First-principles data

When a pair made of a Si-site vacancy and a C-site vacancy in 3C-SiC (3C polytype, charge -1, spin 1/2, about Cs symmetry, nucleus: C with 3 Si at 1.83 Å, with the most spin) is calculated with PBEsol on HSE06 geometries, the ¹³C Fermi contact term a is 102 MHz, the ¹³C anisotropic hyperfine parameter b (A∥ = a + 2b) is 45.3 MHz and the net unpaired spin inside the atomic Voronoi polyhedron is 0.526 electrons.